DFT-r2SCAN gives ThAu2Si2 (space group #139) an a of 4.356 Å, a c of 10.09 Å, a density of 11.83 g/cm³, a mean nearest-neighbour distance of 2.611 Å and a minimum nearest-neighbour distance of 2.312 Å. Measurements on it find a = 4.295, c = 10.347 Å (ThCr2Si2 type, annealed at 500 C, X-ray powder diffraction).

DFT-r2SCAN predicts that a Ga-for-Se substitution (Ga_Se) in Ni3Se4O10Cl2 (space group #12) (1 in 8) (remark: not the ground state) has an a of 7.453 Å, a unit-cell parameter b of 13.79 Å, a c of 5.606 Å, an average nearest-neighbor distance at the 3-coordinate dopant site of 1.796 Å and a change in cell volume per atom of -0.060 %.

DFT-r2SCAN predicts that Li2YScSe4 (space group #10) has an a of 6.840 Å, a unit-cell parameter b of 3.963 Å and a c of 6.865 Å.

DFT-r2SCAN predicts that BaSr2Pd (space group #63) has an a of 4.337 Å, a unit-cell parameter b of 14.47 Å and a c of 10.69 Å.

DFT-r2SCAN predicts that Sc8CN3 (space group #166) has an a of 6.504 Å and a c of 16.14 Å.

DFT-r2SCAN gives Hf4InGeN2 (space group #187) an a of 3.229 Å and a c of 14.06 Å.

DFT-r2SCAN gives WGeSi (space group #42) an a of 4.625 Å, a unit-cell parameter b of 13.88 Å, a c of 7.980 Å, a density of 11.07 g/cm³, a mean nearest-neighbour distance of 2.612 Å and a mean interatomic distance between tungsten and its 10 nearest neighbouring atoms of 2.662 Å.

DFT-r2SCAN predicts that a Sr-for-W substitution (Sr_W) in α-WP2 (1 in 12) has an a of 8.619 Å, a unit-cell parameter b of 3.263 Å, a c of 7.483 Å, an average nearest-neighbor distance at the 11-coordinate dopant site of 2.935 Å and a change in cell volume per atom of 4.235 %.

DFT-HSE06 gives Cs2LiAgBr4 (space group #99) an a of 5.272 Å, a c of 10.25 Å, a density of 4.082 g/cm³, a mean nearest-neighbour distance of 2.889 Å and an average distance from Br to the nearest atom of 2.665 Å.

DFT-HSE06 gives Ag substituting for K in Rb2KRhF6 (space group Fm-3m) (1 in 4) an a of 8.924 Å, an average nearest-neighbor distance at the 6-coordinate dopant site of 2.468 Å and a change in cell volume per atom of -1.573 %.

DFT-r2SCAN predicts that CaIn2SnTe4 (space group P2/m) has an a of 7.734 Å, a unit-cell parameter b of 4.416 Å and a c of 7.822 Å.

r2SCAN+rVV10 predicts that a S-for-Te substitution (S_Te) (site 1 of 2) in SnTe2 (space group #186) (1 in 16) has an a of 4.114 Å, a c of 12.83 Å, an average nearest-neighbor distance at the 3-coordinate dopant site of 2.677 Å and a change in cell volume per atom of -1.413 %.

DFT-PBEsol gives a Bi-for-S substitution (Bi_S) (site 3 of 9) in a sheet of Hf3Zr2S9Te (1 in 18) an a of 3.597 Å, a unit-cell parameter b of 15.90 Å, an out-of-plane distance between the outermost atoms of 3.591 Å, an average nearest-neighbor distance at the 3-coordinate dopant site of 3.021 Å and a relative variation of the area per atom of -0.170 %.

DFT-r2SCAN predicts that a Zn-for-Co substitution (Zn_Co) in CoSn2 (space group #140) (1 in 8) has an a of 6.374 Å, a c of 5.479 Å, an average nearest-neighbor distance at the 10-coordinate dopant site of 2.796 Å and a change in cell volume per atom of 2.998 %.

DFT-r2SCAN predicts that Al6AsSb5 (space group #8) has an a of 18.75 Å, a unit-cell parameter b of 4.314 Å and a c of 8.623 Å.

DFT-r2SCAN gives a C-for-S substitution (C_S) (3-fold site) in chalcostibite CuSbS2 (space group #62) (12.5% C) an a of 6.057 Å, a unit-cell parameter b of 3.666 Å and a c of 14.43 Å.